We ran r²SCAN on the O-O pair (interstitial O) in Al in Fm-3m (108-site supercell, 2.68 Å apart, sharing 1 host neighbour, each O beside 4 Al) and found that its V_rel(pair) − ΣV_rel(isolated defects) is -0.6 Å^3, its largest shift in position of any host atom is 0.27 angstrom, its O Bader charge is -1.85 e and its shortest O-Al interatomic distance is 1.84 angstrom.

When the C-N pair (interstitial C and interstitial N) in Cu in Fm-3m (108-site supercell, 4.38 Å apart, sharing no host neighbours, C beside 6 Cu, N beside 6 Cu) is calculated with r²SCAN, the V_rel(pair) − ΣV_rel(isolated defects) is -0.2 Å^3, the largest shift in position of any host atom is 0.14 angstrom, the C Bader charge is -0.93 e, the shortest C-Cu interatomic distance is 1.90 angstrom, the N Bader charge is -1.20 e and the shortest N-Cu interatomic distance is 1.91 angstrom.

We ran r²SCAN on the Ti_Ir + C_i defect complex in Ir in Fm-3m, no. 225 (2.14 Å pair in a 108-site cell, 4 host atoms common to both first shells, C–Ir coordination number 5) and found that its V_rel(pair) − ΣV_rel(isolated defects) is -0.4 Å^3, its largest shift in position of any host atom is 0.13 angstrom, its Ti Bader charge is 1.58 e, its shortest Ti-Ir interatomic distance is 2.63 angstrom, its distance of the titanium atom from its nominal lattice position is 0.13 angstrom and its C Bader charge is -0.74 e.